CaMg2NBi [P4/mmm]; PBEsol; bulk modulus 70 GPa
MoIrZn [P4mm]; PBEsol; bulk modulus 216 GPa
KGe2H3O5 [P1]; PBEsol; bulk modulus 39 GPa
B5AlN4As2 [P3m1]; PBEsol; bulk modulus 199 GPa